DFT results

Crystal & Case & Method & Remark & Initial-state ΔBE(In 1s) vs. the In mean in the defect-free film [eV] & Initial-state chemical shift of the In 1s XPS binding energy from the same atom's defect-free value [eV] \\
\hline
amorphous In-Ga-Zn oxide (In:Ga:Zn = 3:1:1) & In atom (bonded to 5 O and 1 H; to 6 O without the defect; 2.32 Å from the defect) at an O vacancy holding one H (charge +1; as H on metal; the missing O was bonded to 2 In, 1 Ga and 1 Zn; nearest metals Ga at 1.8 Å, Zn at 2.3 Å, In at 2.6 Å, In at 2.9 Å and In at 3.1 Å) & r²SCAN & not checked against measurements; a learned potential made the glass; without the cell's charged background, about 0.2 eV higher per unit of positive charge; with the core hole its sign may differ & 0.17 & 0.48 \\
a-InGaZnO (In:Ga:Zn = 3:1:2) & In atom (bonded to 5 O; 3.59 Å from the defect) at interstitial H (charge -1; as H on metal; nearest metals In at 1.8 Å, Zn at 2.0 Å, Ga at 2.7 Å, In at 2.8 Å and Zn at 2.9 Å) & r²SCAN & not checked against measurements; a learned potential made the glass; usually not the lowest form at this charge; includes a lasting rearrangement of the glass; without the cell's charged background, about 0.2 eV higher per unit of positive charge; with the core hole its sign may differ & -0.17 & -0.02 \\
amorphous indium-gallium oxide (2:1 In:Ga) & In atom (bonded to 5 O; to 6 O without the defect; 2.72 Å from the defect) at two interstitial H from a split H2 (charge 0; as one H on metal and a hydroxyl; the metals nearest to either H are In at 1.8 Å, Ga at 2.6 Å, In at 2.7 Å, In at 2.7 Å and In at 2.8 Å) & r²SCAN & not checked against measurements; a learned potential made the glass; with the core hole its sign may differ & 0.64 & 0.13 \\
amorphous indium-zinc oxide (1:1 In:Zn) & In atom (with a share of the trapped electrons; neighbours O at 2.14, 2.15 and 2.21 Å; nearest metal Zn at 2.75 Å; 3.14 Å from the defect) at interstitial H (charge -1; as a hydroxyl; nearest metals Zn at 2.5 Å, Zn at 2.7 Å, In at 2.8 Å, In at 2.8 Å and In at 3.0 Å) & r²SCAN & not checked against measurements; a learned potential made the glass; it may ionize in a larger cell; metals trap two of the electrons, and in HSE06 such forms are almost never as stable as charge +1; without the cell's charged background, about 0.2 eV higher per unit of positive charge; with the core hole its sign may differ & 0.54 & 0.12 \\